{"compound": "rhombohedral Cl6KTl2Tm", "space_group": "R-3, No. 148", "method": "r²SCAN+rVV10", "volume [Å³ per atom]": 30.8}
{"compound": "tetragonal Ga2Nb2V", "space_group": "P4/mbm, No. 127", "method": "DFT-r2SCAN", "field gradient Vzz (Nb) [×10²¹ V/m²]": 1.51, "field gradient's asymmetry (Nb)": 0.44, "quadrupole coupling size (Nb) [MHz]": 11.7, "highest NQR line (Nb) [MHz]": 1.91, "field gradient Vzz (V) [×10²¹ V/m²]": 1.30, "field gradient's asymmetry (V)": 0.00}
{"compound": "hexagonal AlCNbTi", "space_group": "P6_3mc, No. 186", "method": "DFT-r2SCAN", "nearest neighbours (Ti–C) [Å]": 2.10, "nearest neighbours (Nb–C) [Å]": 2.19, "nearest neighbours (Ti–Al) [Å]": 2.87}
{"compound": "C12H13NOS", "space_group": "P21", "method": "r²SCAN+rVV10 shifted to the HSE06 gap", "refractive index at long wavelengths": 1.78, "electronic permittivity": 3.16, "refractive index at 589 nm": 1.82, "birefringence at long wavelengths": 0.125, "birefringence at 589 nm": 0.148, "Abbe number": 22}
{"compound": "Cu2Au3Ga2", "space_group": "C2/m", "method": "DFT-r2SCAN", "interband ε2 (0.5 eV)": 85, "interband ε2 (0.75 eV)": 61, "interband ε2 (1 eV)": 49, "interband ε2 (1.25 eV)": 36, "interband ε2 (1.5 eV)": 26, "interband ε2 (2 eV)": 15}
{"compound": "monoclinic F11NaTiZr2", "space_group": "C2/m, No. 12", "method": "r²SCAN+U", "effective density of valence states at 300 K [per cm³]": 5.3e+20, "distance to the next valence band of its spin [eV]": 0.06}
{"compound": "tetragonal Cu5Mg3", "space_group": "P4/mmm, No. 123", "method": "DFT-r2SCAN", "permittivity at 633 nm (ε1)": -12, "permittivity at 633 nm (ε2)": 6.3}
{"compound": "tetragonal Ge3MgPt4Y2", "space_group": "P-4m2, No. 115", "method": "DFT-r2SCAN", "reflectance (450 nm) [%]": 37, "reflectance (550 nm) [%]": 42, "reflectance (633 nm) [%]": 45, "reflectance (650 nm) [%]": 46}